DFT (PBEsol) run on Mo2RuAl5 [P4/mmm] finished: density of states within about 0.4 eV of the Fermi level = 0.726 states/eV per atom
vdW-DF3-opt1 run on TaLi7O6 [R3, no. 146], Na on the Li site (NaLi) (site 2 of 3), 1 in 14 (remark: doubtful: it includes the strain energy of another functional's geometry) finished: substitution energy = 1.42 eV
DFT-LDA run on GaBPSb [P3m1, no. 156], neutral Sb-on-B antisite (SbB), 36-atom cell, from the pure elements (remark: doubtful: it includes the strain energy of another functional's geometry) finished: formation energy = 2.04 eV
r2SCAN meta-GGA run on GaSrSb(110) slab [Pnma, no. 62], 8.3 Å film finished: density of states within about 0.2 eV of the Fermi level = 0.178 states/eV per atom
DFT (PBEsol) run on ordered Hf0.5Ti0.5VO4(010) slab [Cmmm, no. 65], 9.9 Å film finished: net magnetic moment = 0.17 μB/atom
HISS run on BaCaPb [P4/nmm], (101) surface, 4.4 Å film finished: theoretical smallest direct gap = 0.548 eV
r²SCAN-L run on RhIrBaB2 [I-4m2, no. 119], neutral interstitial H (H_i), 25-atom cell, from the pure elements (remark: doubtful: it includes the strain energy of another functional's geometry) finished: formation energy = -0.61 eV
HSE06 hybrid DFT run on Al2CuPt [Fm-3m, no. 225], neutral Pt-on-Al antisite (PtAl), 32-atom cell finished: density of states within about 0.4 eV of the Fermi level = 0.217 states/eV per atom
HISS run on AlCr3Mn2Se8 [R-3m, no. 166], neutral Al-on-Cr antisite (AlCr), 28-atom cell finished: theoretical widest gap near the Fermi level = 1.469 eV, theoretical gap between filled and empty levels = 1.469 eV, net spin moment of the cell = 35 μB, largest spin moment on one atom = 4.531 μB
HSE06 hybrid DFT run on MgSc2Zn [P4/mmm], (110) surface, 4.7 Å film (remark: doubtful: it includes the strain energy of another functional's geometry) finished: surface energy = 1.22 J/m2
PBEsol+D3(BJ) run on Zn2Mg2SrGe2 [R-3m, no. 166], Sb on the Ge site (SbGe), 1 in 8 finished: density of states within about 0.4 eV of the Fermi level = 0.283 states/eV per atom
MS-PBEl run on AuTa2(100) slab [Fmmm, no. 69], 9.1 Å film (remark: doubtful: it includes the strain energy of another functional's geometry) finished: surface energy = 2.43 J/m2
vdW-DF3-opt2 run on Ga2Ni9Mo [P4/mmm, no. 123], neutral Ga-on-Mo antisite (GaMo), 48-atom cell finished: density of states within about 0.4 eV of the Fermi level = 0.811 states/eV per atom
HSE12s run on ordered W0.4Mo0.6S0.8Se1.2 [Cm, no. 8] finished: hole mass (harmonic mean over directions) = 0.746 m_e
r2SCAN meta-GGA run on Ba2CN2Br2 [C2/m, no. 12], S on the Br site (SBr), 1 in 8 finished: theoretical widest gap near the Fermi level = 3.879 eV, theoretical gap between filled and empty levels = 0.353 eV
HSE06 hybrid DFT run on Sn6InCu3Au2 [Cm, no. 8], neutral Au-on-Cu antisite (AuCu) (next to 1 Cu, 1 In and 6 Sn), 36-atom cell finished: density of states within about 0.4 eV of the Fermi level = 0.294 states/eV per atom
HSE06 hybrid DFT run on Pt6IrFe(100) slab [I4/mmm, no. 139], 9.6 Å film (remark: doubtful) finished: work function = 5.43 eV
HSE06 hybrid DFT run on NbMg2Sb3 [Cmcm, no. 63] finished: theoretical band gap = 0.00 eV
BEEF-vdW run on Zr3Ir [Pm-3n] finished: density of states within about 0.4 eV of the Fermi level = 1.256 states/eV per atom
GAM run on VCoSi [P63mc], Zr substituting for V, 1 in 12 finished: density of states within about 0.4 eV of the Fermi level = 0.624 states/eV per atom
PBEsol+D3(BJ) run on Al2Si2O7(010) slab [P21/c, no. 14], 4.7 Å film finished: theoretical band gap = 3.89 eV
PET-OMat-S (machine-learned potential) run on Rb5Cl4I [C2/m] finished: bulk modulus = 12 GPa
DFT (PBEsol) run on CuPt5(110) slab [C2/m, no. 12], 5.3 Å film finished: density of states within about 0.2 eV of the Fermi level = 1.544 states/eV per atom
SCAN+rVV10 run on SnPbCa2O6 [P21/c, no. 14] finished: mean electron effective mass = 0.46 m_e
r2SCAN meta-GGA run on Al2GaAs3(110) slab [Cmc21, no. 36], 12.0 Å film finished: surface energy = 0.70 J/m2
MACE-MPA-0 (machine-learned potential) run on Al7Ti3(110) slab [C2/m, no. 12], 7.5 Å film finished: surface energy = 1.68 J/m2
AM05 run on InNiZrLi [F-43m, no. 216], neutral Zr vacancy (VZr), 32-atom cell, from the pure elements (remark: doubtful: it includes the strain energy of another functional's geometry) finished: formation energy = 2.01 eV
HSE06 hybrid DFT run on 2H-NiBaO3(11-20) slab [P63/mmc, no. 194], 8.4 Å film finished: mean distance to the nearest neighbour = 1.997 Å, distance between the film's outermost nuclei = 7.914 Å, shortest distance between two atoms = 1.808 Å
r2SCAN meta-GGA run on ReZnF6(11-20) slab [R-3, no. 148], 7.8 Å film finished: ionization energy = 6.49 eV
DFT (PBEsol) run on InCu4Mn(10-10) slab [P63mc, no. 186], 8.4 Å film finished: density of states within about 0.2 eV of the Fermi level = 0.435 states/eV per atom, spin polarisation near the Fermi level = -10.58 %
DFT (PBEsol) run on Al3Pd7(110) slab [C2/m, no. 12], 3.9 Å film finished: surface energy = 1.86 J/m2
DFT (PBEsol) run on HgCs2F5 [P4/mmm, no. 123], neutral F vacancy (VF) (6-fold site), 32-atom cell, from the pure elements finished: formation energy = 1.21 eV